DFT results

1. ferroelectric orthorhombic hafnium oxide, Sc–N defect pair (ScHf–NO), charge +3, at a 3-fold site of O, C1 symmetry, local vibrational mode: the highest of 2: HSE06 at r²SCAN's lattice (remark: its lab check passed, but had no case like this) mode frequency (harmonic) 1198 cm^-1
2. (101) surface of α-cristobalite SiO2 with 4.9 Q³ silanols/nm², band of the Hf-O stretch of O bonded to Hf (one mode per cell) at the reacting site after the step O-HfCl3* + O → O-HfOCl2* + Cl (earlier: HfCl4 binds at O-H and loses Cl as HCl), 1.6 nm² per periodic cell: rev-vdW-DF2 (remark: such values missed their lab check in r2SCAN+rVV10; the product may have lower forms) harmonic normal-mode frequency 603 cm^-1
3. 4H-silicon carbide, O–F defect pair (O_i–F_C), 4H polytype, charge 0, Cs symmetry, local vibrational mode: the only one, an asymmetric Si-O-Si stretch: PBEsol at r²SCAN's lattice (remark: may lie within the host's longitudinal optical band) harmonic mode frequency ω (96-site supercell, Brillouin zone sampled at one point) 980 cm^-1
4. β-Si3N4(0001) with 6.0 NH2 and 6.0 NH per nm², band of the bend of CH bonded to two C and Ru (mixed with the C-C stretch of CH bonded to two C and Ru; the highest in wavenumber of 4 such; 2 modes per cell) at the reacting site after the step N-H* + RuCp2 → N-Ru(C5H5)* + CpH, 1.5 nm² cell: PBEsol (remark: such values missed their lab check in r2SCAN+rVV10; the product may have lower forms) intensity-weighted mean harmonic frequency 1384 cm^-1
5. hexagonal gallium nitride, vacancy–S defect pair (VGa–SN), charge -1, C1 but nearly Cs symmetry, local vibrational mode: the highest of 4, in a phonon gap: HSE06 at r²SCAN's lattice (remark: its lab check passed, but had no case like this) mode frequency (harmonic) 400 cm^-1
6. alpha-alumina [R-3c], N–Mg defect pair (NO–MgAl), charge +2, C1 symmetry, local vibrational mode: the only one: HSE06 at r²SCAN's lattice (remark: its lab check passed, but had no case like this; may lie within the host's longitudinal optical band) mode frequency (harmonic) 977 cm^-1
7. cubic Y2O3 [Ia-3], Si on Y's site next to a vacancy of O, charge +1, C1 symmetry, local vibrational mode: the highest of 3: RPBE at r²SCAN's lattice (remark: its lab check passed, but had no case like this) mode frequency (harmonic) 657 cm^-1
8. zinc-blende gallium phosphide, O–O defect pair (OP–OP), charge -2, C1 symmetry, local vibrational mode: the 4th highest of 5: r²SCAN (remark: the cell may be too small; may lie within the host's longitudinal optical band) mode frequency (harmonic) 406 cm^-1
9. zinc-blende gallium arsenide [F-43m], H–O defect pair (H_i–O_As), charge +2, Cs symmetry, local vibrational mode: the 2nd highest of 5, a bend or wag of H across its bond to O: PBEsol at r²SCAN's lattice harmonic mode frequency ω (64-site supercell, Brillouin zone sampled at one point) 986 cm^-1
10. 2H-molybdenum disulfide, Ti–O defect pair (TiMo–OS), 2H polytype, at the measured lattice, charge 0, Cs symmetry, local vibrational mode: the 3rd highest of 4: RPBE (remark: may lie within the host's longitudinal optical band) mode frequency (harmonic) 469 cm^-1
11. bare Mo(110), band of the rock of CH3 bonded to N (the highest in wavenumber of 4 such; one mode per cell) at the reacting site after the step SiMe3(NMe2) → SiMe3* + NMe2*, 1.1 nm² cell: PBEsol (remark: such values missed their lab check in r2SCAN+rVV10; the product may have lower forms) harmonic normal-mode frequency 1147 cm^-1
12. a-InGaZnO4 surface at a coverage of 6.9 OH/nm², loss peak (mostly the O-H stretch of hydrogen-bonded OH bonded to In and Zr) in the infrared difference spectrum (after less before, reacting groups only, field normal to the surface, 20 cm-1 line width) of the step O-ZrCl3* + H2O → O-ZrCl2(OH)* + HCl (earlier: ZrCl4 binds at O-H and loses Cl as HCl), 1.2 nm² per periodic cell: r²SCAN+rVV10 (remark: such values missed their lab check in r2SCAN+rVV10; one small patch, and a learned potential made the glass; other bonds also changed, which the equation doesn't show; the product may have lower forms) harmonic normal-mode frequency 2515 cm^-1
13. pristine Ru(0001) slab, band of the bend of CH bonded to two C and Ru (mixed with the bend of CH bonded to two C; the 3rd highest in wavenumber of 6 such; 2 modes per cell) at the reacting site before the step C5H5* + H* → CpH (earlier: CpH dissociates at a bond to H), 1.0 nm² per periodic cell: PBEsol (remark: such values missed their lab check in r2SCAN+rVV10) intensity-weighted mean harmonic frequency 1016 cm^-1
14. (10-10) face of AlN whose topmost Al atoms each carry one OH and whose topmost N atoms each carry one H, band of the O-H stretch of weakly hydrogen-bonded OH bonded to Al (one mode per cell) at the reacting site after the step O-H* + Hf(NMe2)4 → O-Hf(NMe2)3* + HNMe2, 0.9 nm² per periodic cell: rev-vdW-DF2 (remark: the product may have lower forms) harmonic normal-mode frequency 3679 cm^-1
15. MgO [Fm-3m], B on Mg's site next to a vacancy of O, charge +1, Cs symmetry, local vibrational mode: the highest of 2, an asymmetric O-B-O stretch: HSE06 at r²SCAN's lattice (remark: its lab check passed, but had no case like this) mode frequency (harmonic) 1052 cm^-1
16. diamond cubic silicon, Li–Pt defect pair (Li_i–Pt_Si), charge 0, Cs but nearly C3v symmetry, local vibrational mode: the only one: r²SCAN (remark: the ground state's spin is unsure; may depend on the cell's size and k-points) mode frequency (harmonic) 526 cm^-1